Calculated properties

monoclinic HfO2, substitutional Nb impurity at the Hf site adjacent to a substitutional Sc impurity at the Hf site, charge -1, spin 1/2, about C1 symmetry, nucleus: Hf with 7 O at 2.02 to 2.26 Å, 3.39 Å from the atom with the most spin
functional: PBEsol on HSE06 geometries
remark: hardly checked against measurements for such a metal; the isotropic part lacks core polarization
A_iso(¹⁷⁷Hf): 29.5 MHz
dipolar ¹⁷⁷Hf hyperfine coupling constant T (A∥ = a_iso + 2T): 0.57 MHz